Simulation summary

ωB97M-V/SMD//B3LYP-D4 gives the aqueous oxidation of the Si-Si bond of Si(OH)-Si at a corner of a ten-atom cage cut from silicon and capped with H, as on a (111) face (a cluster model of silicon) by ClO⁻ (3 further explicit waters, etchant at 1 mol/L, one-step oxidation) (remark: this method missed its lab check) an electronic energy of the reactant complex relative to the separated reactants of -50.2 kJ/mol, an electronic energy of the transition state relative to the separated reactants (2 Si-O bonds form, Si-Si breaks and O-Cl breaks) of -38.7 kJ/mol and an electronic energy of the product complex relative to the separated reactants of -539.6 kJ/mol.

HSE predicts that Au on Al's site in α-Al2O3 (R-3c) (charge 0, spin 1, about C3 symmetry, nucleus: O with 3 Al at 1.82 to 1.95 Å and 1 Au at 2.06 Å, 2.06 Å from the atom with the most spin, mean of 3 alike) has a principal ¹⁷O hyperfine value (smallest in size) of -19.3 MHz, a principal ¹⁷O hyperfine value (middle in size) of -19.4 MHz, a principal ¹⁷O hyperfine value (largest in size) of -62.7 MHz and a core-polarization part of the isotropic ¹⁷O hyperfine coupling of 11.4 MHz.

GGA-PBEsol gives diffusion of the pair of substitutional Cl and a vacancy on Al sites along the Σ5 (310)[001] symmetric tilt grain boundary in CsCl-type NiAl (remark: not checked against measurements; a path might leave an antisite behind; a lower path may exist) a migration barrier (along [1-30]) of 3.43 eV, a migration barrier in the easiest direction minus the bulk's of -0.52 eV and a migration barrier in the easiest direction minus the bulk's, plus the segregation energy of -2.84 eV.

optB88-vdW//rev-vdW-DF2 gives the reaction Ru(acac)2(CO)2* → Ru(acac)2(CO)* + CO* on Ru(10-15) precovered with 5.9 Si per nm² (1.69 nm² cell, acac: acetylacetonate) (remark: the same calculation in rev-vdW-DF2 missed its lab check on clean surfaces' barriers) an activation barrier from the adsorbed reactant of 0.00 eV and an energy of the transition state relative to the gas-phase reactant of -1.96 eV.

HSE gives a Si dangling bond (backed by three Si, a centre of the Pb family) with added O near the interface of SiO2 on fully strained Si0.75Ge0.25(110) (a∥ = a_Si) (d_int = 0.8 Å (in Si0.75Ge0.25, from interface #2)) (remark: one site in one model; one charge is only metastable; a lower structure may be missing; the passivant also bonds to other atoms; the defect moves or rebonds away from this site; a nearby site is lower; a lower state of another sort isn't counted; this method missed its lab check) a transition level above valence band of Si0.75Ge0.25 (0/-1) of 1.40 eV.

LAK on r2SCAN geometries gives a Ga atom (bonded to 4 O; 3.22 Å from the defect) at an O vacancy holding one H (charge +1; as H on metal; the missing O was bonded to 1 In and 2 Ga; nearest metals Ga at 1.7 Å, In at 2.0 Å, Ga at 2.6 Å, Ga at 3.3 Å and In at 3.4 Å) in amorphous InGaO_x (In/Ga = 1/2) (remark: such values missed their lab check; a learned potential made the glass) a quadrupole coupling C_Q of ⁷¹Ga of 11.4 MHz.

TASK on r2SCAN geometries predicts that Si (Fd-3m) with Cd on 0.781% of the Si sites (3.9×10²⁰ cm⁻³) (periodic array of neutral dopants, at the undoped r2SCAN lattice, no spin-orbit coupling) (remark: not checked against measurements; its carriers are neither clearly free nor bound; the valence band edge is ill-defined) has a calculated mean energy of the minority-spin impurity band in the gap (above the valence band edge) of 0.31 eV, a calculated bottom of the minority-spin impurity band in the gap (above the valence band edge) of 0.17 eV, a calculated top of the minority-spin impurity band in the gap (above the valence band edge) of 0.48 eV, a filling of the minority-spin impurity band in the gap of 12 %, a share on Cd of the minority-spin impurity band in the gap of 18 % and a share on Cd's neighbors of the minority-spin impurity band in the gap of 29 %.

r2SCAN+rVV10 gives the etch reaction CuCl(s) + Hacnac(g) → Cu(acnac)(g) + HCl(g) (acnac = 4-iminopent-2-en-2-olate) of bulk CuCl (F-43m) an overall reaction energy per atom removed of 2.59 eV.